Within PET-MAD-S 1.6 (machine-learned potential), Ag2CuSn (P-6m2) is found to have a K_0 of 82 GPa.
Within PET-MAD-S 1.6 (machine-learned potential), hexagonal PbGe3 (No. 186) is found to have a K_0 of 52 GPa.
monoclinic ReWCr2Zr2 (No. 12) was studied in DFT-PBEsol, where its K_0 equals 222 GPa.
trigonal ordered ZnS0.75Te0.25 (No. 156) was studied in DFT-PBEsol, where its K_0 equals 68 GPa.
cubic GaP (No. 216) (on the lattice of GaAs) was studied in optB88-vdW, where its K_0 equals 37 GPa. When unstrained GaP (cubic, F-43m) is measured, the bulk modulus is 89 GPa.
Within DFT-r2SCAN, Tl2TiF6 (P-3m1) is found to have a K_0 of 36 GPa.
rhombohedral Hf3CN (No. 160) was studied in PET-OMAD-S (machine-learned potential), where its K_0 equals 177 GPa.
cubic GaLu2Mg (No. 225) (on the lattice of MgLu2Al) was studied in MACE-MPA-0 (machine-learned potential), where its K_0 equals 52 GPa.
Within DFT-PBE, cubic WCs2Cl6 (No. 225) (on the lattice of Rb2WCl6) is found to have a K_0 of 16 GPa.
α-Co (No. 194) was studied in CHGNet 0.3.0 (machine-learned potential), where its K_0 equals 101 GPa. As measured, Co (P63/mmc) has a bulk modulus of 186 GPa (298 K).
Within DFT-r2SCAN, LiCdBi (F-43m) is found to have a K_0 of 37 GPa.
Within PET-OMat-S (machine-learned potential), AlMoCo6 (P4/mmm) is found to have a K_0 of 186 GPa.
monoclinic Al7CuW2Ta (No. 8) was studied in PET-OMAD-S (machine-learned potential), where its K_0 equals 148 GPa.
Within DFT-PBEsol, NbW (Pm-3m) is found to have a K_0 of 250 GPa.
fcc Fe (Fm-3m) was studied in SevenNet-l3i5 (machine-learned potential) (remark: not the ground state), where its K_0 equals 123 GPa. Measurements on it find a bulk modulus of 127 GPa (fcc, zero-pressure value from linear pressure fit, synchrotron X-ray diffraction).
Within DFT-PBEsol, rhombohedral GaSb (No. 166) is found to have a K_0 of 50 GPa. Experiment gives GaSb (4-coordinated, F-43m) a bulk modulus of 56.1 GPa.
SnPbGe2 (R3m) was studied in MACE-MPA-0 (machine-learned potential), where its K_0 equals 37 GPa.
wurtzite CdTe (P63mc) was studied in PET-OMat-S (machine-learned potential), where its K_0 equals 32 GPa. In the lab, CdTe (cubic ZnS type, F-43m) shows a bulk modulus of 42 GPa (mean cation polyhedral modulus, equals crystal's by symmetry).
Within PET-OMat-S+D3(BJ) (machine-learned potential), hexagonal ordered InSe0.5S0.5 (No. 186) is found to have a K_0 of 32 GPa.
Within PET-OMat-S (machine-learned potential), monoclinic Cu2RuNiCo4 (No. 10) is found to have a K_0 of 177 GPa.
Within rVV10, hexagonal SbNbS4 (No. 187) is found to have a K_0 of 44 GPa.
trigonal Al2GaAs3 (No. 156) (on the lattice of GaAl2P3) was studied in PET-MAD-S 1.6 (machine-learned potential), where its K_0 equals 111 GPa.
Mg2SbBr (R3m) was studied in DFT (LDA), where its K_0 equals 24 GPa.
Within DFT-PBEsol, trigonal GaIn5As5Sb (No. 156) is found to have a K_0 of 54 GPa.